With an optimally tuned hybrid (PBE-based, with a spin-orbit correction), we obtain for tetragonal silver gallium ditelluride [I4̄2d, No. 122] a calculated E_g^dir − E_g (optimally tuned hybrid) of 0.00 eV. Calculations on La2ZnO4 [Cmce] with an optimally tuned hybrid (PBE-based, with a spin-orbit correction) yield a calculated E_g^dir − E_g (optimally tuned hybrid) of 0.00 eV. With an optimally tuned hybrid (PBE-based, with a spin-orbit correction), we obtain for BaY2F8 [C2/m] a calculated E_g^dir − E_g (optimally tuned hybrid) of 0.06 eV. With an optimally tuned hybrid (PBE-based, with a spin-orbit correction), we obtain for tetragonal silver copper aluminum telluride AgCuAl₂Te₄ [I4̄, No. 82] a calculated E_g^dir − E_g (optimally tuned hybrid) of 0.00 eV. Calculations on orthorhombic zinc germanium dinitride with an optimally tuned hybrid (PBE-based, with a spin-orbit correction) yield a calculated E_g^dir − E_g (optimally tuned hybrid) of 0.00 eV. Calculations on chalcopyrite-type zinc tin diphosphide with an optimally tuned hybrid (PBE-based, with a spin-orbit correction) yield a calculated E_g^dir − E_g (optimally tuned hybrid) of 0.00 eV. With an optimally tuned hybrid (PBE-based), we obtain for triclinic magnesium titanium nitride Mg₄TiN₄ [P1̄, No. 2] a calculated E_g^dir − E_g (optimally tuned hybrid) of 0.12 eV, a tuned short-range Fock exchange fraction α of 17.6 % and a Wannier function spread (tuning orbital) of 1.70 Å². With an optimally tuned hybrid (PBE-based, with a spin-orbit correction), we obtain for CuCdAlTe3 [Cm] a calculated E_g^dir − E_g (optimally tuned hybrid) of 0.00 eV.